We ran rev-vdW-DF2 on a NH2 adlayer on the Si-terminated PtSi(011) surface (axes b < a < c) (1.58 nm² of surface per periodic cell) (remark: not checked against measurements; lies above a mixture of thinner and denser layers in rev-vdW-DF2) and found that its average formation energy per adsorbate at a coverage of 5.7 nm⁻², relative to gas-phase NH3 and H2 is -1.02 eV and its average formation energy per adsorbate at a coverage of 6.3 nm⁻², relative to gas-phase NH3 and H2 is -0.92 eV.

We ran rev-vdW-DF2 on Ir(111) slab with a NH2 adsorbate layer (1.03 nm² of surface per periodic cell) and found that its average formation energy per adsorbate at a coverage of 1.0 nm⁻², relative to gas-phase NH3 and H2 is -0.50 eV, its average formation energy per adsorbate at a coverage of 3.9 nm⁻², relative to gas-phase NH3 and H2 is -0.37 eV, its average formation energy per adsorbate at a coverage of 5.8 nm⁻², relative to gas-phase NH3 and H2 is -0.27 eV, its average formation energy per adsorbate at a coverage of 7.8 nm⁻², relative to gas-phase NH3 and H2 is -0.20 eV, its average formation energy per adsorbate at a coverage of 9.7 nm⁻², relative to gas-phase NH3 and H2 is -0.10 eV and its average formation energy per adsorbate at a coverage of 11.6 nm⁻², relative to gas-phase NH3 and H2 is -0.06 eV.

When an adlayer of CH3O on Si-terminated NiSi2(111) (1.15 nm² cell) is calculated with r²SCAN+rVV10//rev-vdW-DF2 (remark: not checked against measurements; the surface itself rearranges), the average formation energy per adsorbate at a coverage of 8.7 nm⁻², relative to gas-phase CH4, H2O and H2 is 0.18 eV and the average formation energy per adsorbate at a coverage of 9.5 nm⁻², relative to gas-phase CH4, H2O and H2 is 0.27 eV.

We ran r²SCAN+rVV10//rev-vdW-DF2 on Mo(110) bearing an acac adlayer (1.12 nm² cell, acac: acetylacetonate) (remark: not checked against measurements) and found that its average formation energy per adsorbate at a coverage of 0.9 nm⁻², relative to gas-phase CH4, H2O and H2 is 2.62 eV, its average formation energy per adsorbate at a coverage of 1.8 nm⁻², relative to gas-phase CH4, H2O and H2 is 2.47 eV, its average formation energy per adsorbate at a coverage of 2.7 nm⁻², relative to gas-phase CH4, H2O and H2 is 2.78 eV and its average formation energy per adsorbate at a coverage of 3.6 nm⁻², relative to gas-phase CH4, H2O and H2 is 3.27 eV.